Si0.5Ge0.5(100)-(2×1), with one F on each dimer atom, etch step H(g) → H (on the site's neighbour Si), with the surface's Ge-Si parted (the first reaction of H• near the Si-Si back bond of (*GeF)(*Si)2SiF), near the site: one Si that starts bonded to Si at 2.35, Ge at 2.40, Ge at 2.40 and Ge at 2.40 Å, 1.22 nm² cell by r2SCAN+rVV10 (remark: one random arrangement of the alloy) -> μ$_{⊥}$(products adsorbed) − μ$_{⊥}$(initial surface) per cell, positive toward the vacuum -0.05 e Å